Computed values

Q: What does ωB97M-V/SMD//B3LYP-D4 give for Si(OSiH3)(OH)F-OSiH3 + NH4⁺/F⁻ (aqueous Si–O cleavage, SiO2 cluster model) (with 3 extra water molecules treated explicitly, 1 mol L⁻¹ preassembled etchant, via an associative pathway) (remark: this method missed its lab check; in ωB97M-V/SMD it lies below a neighboring minimum, so is no barrier from that side)?
A: The first transition-state free energy referenced to the reactants at infinite separation (silicon–fluorine bond formation, 25 °C) is 13.5 kJ/mol and the Gibbs energy ΔG at 25 °C of transition state 2 (2 hydrogen transfers) referenced to infinitely separated reactants is 57.1 kJ/mol.

Q: What does PBEsol give for the band of the rock of CH3 bonded to Si (mixed with the Si-N stretch of NH2 bonded to Si; the highest in wavenumber of 3 such; 3 modes per cell) at the reacting site after the step N-H* + SiMe3Cl → N-SiMe3* + HCl on (0001)-oriented β-Si3N4 with 6.0 NH2 and 6.0 NH surface species per nm² (1.5 nm² surface cell) (remark: such values missed their lab check in r2SCAN+rVV10; the product may have lower forms)?
A: The intensity-weighted ⟨ν̃_harm⟩ is 830 1/cm.

Q: What does ωB97M-V//ωB97X-D3(BJ) give for gaseous Mg(iPr)2 (name: diisopropylmagnesium)?
A: The Mg 3s character of the excess-electron orbital in the relaxed anion is 42 %, the C 2p character of the excess-electron orbital in the relaxed anion is 13 %, the C 2s character of the excess-electron orbital in the relaxed anion is 6 %, the fraction of the excess-electron orbital not spanned by the occupied free-atom shells at the anion equilibrium geometry is 38 % and the excess-electron orbital RMS radius (optimised anion) is 2.9 Å.

Task: estimate the optB86b-vdW on r²SCAN geometries result for the point defect La(Ru) in RuTi intermetallic (Pm-3m, no. 221) (remark: not checked against measurements; may not be converged with the cell's size).
Answer: dissolution energy of La with elemental bulk La and Ru as reference states 5.37 eV

Task: estimate the HSE06 result for the point defect Bi(Y) in C-type yttrium oxide (on Y bonded to 6 O at 2.28 Å on average, magnetization 0 μB per cell at charge -2 and 1 μB per cell at charge -3, not the lowest-energy form at charge -3) (remark: one charge is never the lowest (negative U); one charge would lose its carrier to a band; from an extrapolated curve; such barriers missed their lab check, and real ones can be far lower).
Answer: classical thermal barrier for electron capture from the 1D configuration-coordinate model, starting charge state -2 0.37 eV and Marcus barrier height for electron trapping at the defect with charge -2 0.37 eV

Q: What does LAK on r²SCAN geometries give for Se-doped In2O3 (Ia-3, 4.8×10²⁰ cm⁻³, 1.04% of O sites substituted) (periodic neutral impurities, r2SCAN lattice of the undoped host, spin-orbit coupling neglected) (remark: not checked against measurements)?
A: The calculated mean energy of the Se p level in the gap above the valence band edge is 0.67 eV, the calculated onset of the Se p impurity band in the band gap, measured from the valence band top is 0.66 eV, the calculated upper edge of the Se p gap level relative to the VBM is 0.69 eV, the occupancy of the Se p level in the band gap is 100 % and the fraction of the Se p level in the band gap residing on Se is 29 %.

Q: What does r²SCAN ΔSCF on HSE06 geometries give for an N atom (bonded to 2 Si at 1.63 Å with an angle of 121°; 3.8 Å from the defect's centre; 3.4 Å into the amorphous Si3N4 from the interface) at a Si dangling bond (backed by three N) with B in place of the Si (charge -2; 6.6 Å into the amorphous Si3N4 from the interface) in a stack of SiO2/Si3N4 (remark: atoms' shifts narrowly missed their lab check; one small model of the interface; its carriers may lie in a trap of the stack's own)?
A: The N 1s chemical shift from the average binding energy in the bulk-like region of the amorphous Si3N4 in the absence of the defect is -3.20 eV.

Task: estimate the r²SCAN+rVV10 + transition-state theory with a kT/h prefactor result for a Ge dangling bond (backed by three Ge) near the interface of GeO2 on Ge(001) (1.5 Å into the Ge from interface 2, total charge 0, reaction: Ge• + NH3 → Ge-NH2 + H) (remark: one path at one site in one model; the bonds that change differ from those named; the released atom ends up bonded, not free; an end point may not be fully relaxed; may include a change elsewhere in the stack; not checked against measurements).
Answer: log10 of the reverse-reaction rate per second with zero-point vibrational energy correction, 125 °C 0.6 and log10 of the reverse-reaction rate per second with zero-point vibrational energy correction, 400 °C 5.9